Q: What does rev-vdW-DF2 give for SiCl₃(ads) → SiCl₂(ads) + Cl(ads) on Ti₅Si₃(0001) with mixed Si/Ti termination (remark: the program warned about an electronic state; the barrier may be too low, as DFT didn't follow the whole path)?
A: The Si-Cl distance in the transition state (breaking bond) is 3.09 Å, the magnitude of the transition state's imaginary frequency (rigid slab) is 53 cm-1, the net Bader charge on the adsorbate in the transition state is -1.38 e and the zero-point correction to the forward barrier is -0.02 eV.

Task: estimate the rev-vdW-DF2 result for SiCl₃F* dissociation to SiCl₂F* + Cl* over Si-terminated HfSi(210) (lattice constants b < c < a) (remark: the saddle is mainly another motion than the bond's breaking).
Answer: Si-Cl distance in the transition state (breaking bond) 2.09 Å, magnitude of the transition state's imaginary frequency (rigid slab) 86 cm-1, net Bader charge on the adsorbate in the transition state -0.28 e and zero-point correction to the forward barrier -0.02 eV

Task: estimate the rev-vdW-DF2 result for the decomposition of surface-bound SiH₃Cl to surface-bound SiH₃ and Cl on Si-terminated NiSi₂(111) bearing an Cl precoverage of 9.5 per nm² (slab area 1.15 × 10⁻¹⁴ cm² per cell) (remark: the surface itself rearranges; the layer rearranges into a higher form than its reference, and a lower one may exist).
Answer: Si-Cl distance in the transition state (breaking bond) 2.38 Å, magnitude of the transition state's imaginary frequency (rigid slab) 216 cm-1, net Bader charge on the adsorbate in the transition state -0.12 e and zero-point correction to the forward barrier -0.01 eV